| formula | symmetry | theory | D(E) averaged from about 0.4 eV below to about 0.4 eV above EF [states/eV per atom] |
|---|---|---|---|
| Sc3PtZn3Si2 | P31m | optB88-vdW | 0.417 |